[ωB97X-D3(BJ)] gaseous SiCl(NCO), name: chloro(isocyanato)silicon: Hirshfeld charge on Si = 0.33 e, Hirshfeld charge on Cl = -0.14 e, Hirshfeld charge on the isocyanato ligand = -0.19 e
[transition-state theory on rev-vdW-DF2//r2SCAN+rVV10] amorphous Al2O3 with 7.2 OH per nm², reaction [C6H6N]* + MoCl5 → Cl* + [C6H6N]MoCl4 at a full inhibitor layer of aniline (bound by aniline + OH* → C6H6N* + H2O; 4.5 per nm²), less one molecule per cell,, 1.11 nm² cell, gas at 10 Pa (remark: not checked against measurements; from a constrained structure, not a true saddle; one patch of a glass that a learned potential made; the slab has a lower form; with estimated vibrations): Arrhenius parameter Ea for the rate constant from the adsorbed state at 400 °C = 0.53 eV, log10[k(400 °C)/s⁻¹] for the adsorbed precursor state reacting = 6.4, decadic logarithm of the reaction probability per incident molecule at 400 °C = -6.7
[ωB97M-V//ωB97X-D3(BJ)] gas-phase dissociation RhCp(CO)(SMe2)⁺ → RhCp(SMe2)⁺ + CO (remark: not checked against measurements): reaction energy for dissociation at 0 K = 1.61 eV
[B2GP-PLYP-D3(BJ)//ωB97X-D3(BJ)] gas-phase dissociation Al(nBu)Cl2 → Al(nBu)Cl + Cl (remark: not checked against measurements): BDE at 0 K = 5.07 eV